La4Y2Ge3Se3 (C2/m)
functional: HSE06 hybrid DFT
formation energy: -1.6 eV/atom

BaAg2Ga3 (P6/mmm)
functional: DFT (PBEsol)
formation energy: -0.3 eV/atom